Computed values

At the r²SCAN level, A15 PbNb₃ shows a density of states N(E) averaged over approximately EF ± 0.4 eV of 1.085 states/eV per atom.
According to LDA, Sb(Te) (next to 1 Cd and 3 Hg) in monoclinic HgCd₂Be₂Te₅ in Cm (sublattice concentration 1/15) has a lattice parameter a of 7.373 angstrom, a length of lattice vector b of 4.262 angstrom, a lattice parameter c of 18.08 angstrom, an average distance from the dopant site to its 4 nearest neighbors of 2.670 angstrom and a per-atom volume change ΔV/V0 of -0.630 %.
According to PBE0@PBE, SnPtS4 in P2/m has a calculated VBM–CBM gap of 1.9 eV.
According to GGA-PBEsol, hexagonal LiC₆ (101̄0) in P6/mmm (7.5 Å slab) (remark: doubtful: it includes the strain energy of another functional's geometry) has a surface energy γ of 3.9 J m⁻².
At the PET-OMat-S (machine-learned potential) level, trigonal BiNbCl in P3m1 (remark: doubtful: it includes the strain energy of another functional's geometry) shows a formation energy per atom of -0.5 eV per atom.
According to GGA-PBEsol, Hf(Nb) in monoclinic NbTaK₂O₆ in Pm (sublattice concentration 1/4) has a lattice parameter a of 4.002 angstrom, a length of lattice vector b of 8.010 angstrom, a lattice parameter c of 4.016 angstrom, an average distance from the dopant site to its 6 nearest neighbors of 2.067 angstrom and a per-atom volume change ΔV/V0 of 1.174 %.
According to PBE+D3(BJ), a 2D form of 4H-SnS₂ in P6₃mc (2-layer slab) has an energy of cleavage of 0.3 J m⁻².
According to GGA-PBE, a neutral Sb vacancy in GaBAsSb in R3m (28-atom cell) has a net μ_spin per cell of 0.999 Bohr magnetons and a largest single-site spin moment (m_max) of 0.107 Bohr magnetons.